DFT results

Crystal, Symmetry, Functional, Theoretical least direct gap [eV]
Ca2Ru3O8, C2/m, r²SCAN, 0.40
orthorhombic perovskite sodium manganese trifluoride, -, r²SCAN+U, 3.99